r2SCAN+rVV10 predicts that K2Mn2OSe2 [I4/mmm] has a calculated density of 4.07 g/cm3, a formation energy with respect to competing phases of 62 meV atom⁻¹ and a cohesive energy (E_coh) of 3.84 eV/atom.
Experiment gives YB6 (Pm-3m) a density of 3.72 g/cm³ (cubic, theoretical density). DFT-r2SCAN gives yttrium hexaboride (YB6) [Pm-3m] a calculated density of 3.73 g/cm3, a formation energy with respect to competing phases of 13 meV atom⁻¹, a cohesive energy (E_coh) of 6.36 eV/atom and a density of states at the Fermi level of 0.11 per eV per atom.
r2SCAN+rVV10 gives NbSeI3 [P2/c] a calculated density of 5.33 g/cm3, a formation energy with respect to competing phases of 5 meV atom⁻¹ and a cohesive energy (E_coh) of 3.40 eV/atom.
r2SCAN+rVV10 gives NaPbO(OH) [P4/nmm] a calculated density of 6.29 g/cm3 and a cohesive energy (E_coh) of 3.81 eV/atom.
DFT-r2SCAN gives LiFeSiO4 [Imma] a calculated density of 4.03 g/cm3, a formation energy with respect to competing phases of 89 meV atom⁻¹ and a cohesive energy (E_coh) of 5.52 eV/atom.
r2SCAN+rVV10 gives Ta2BO2 [P-3m1] a calculated density of 11.28 g/cm3, a formation energy with respect to competing phases of 296 meV atom⁻¹, a cohesive energy (E_coh) of 7.56 eV/atom and a density of states at the Fermi level of 0.32 per eV per atom.
DFT-r2SCAN predicts that NaMgI3 [R-3] has a calculated density of 4.02 g/cm3, a formation energy with respect to competing phases of 33 meV atom⁻¹ and a cohesive energy (E_coh) of 2.61 eV/atom.
DFT-r2SCAN gives SrRhPd4As3 [Cmcm] a calculated density of 8.51 g/cm3, a formation energy with respect to competing phases of 40 meV atom⁻¹, a cohesive energy (E_coh) of 4.23 eV/atom and a density of states at the Fermi level of 0.48 per eV per atom.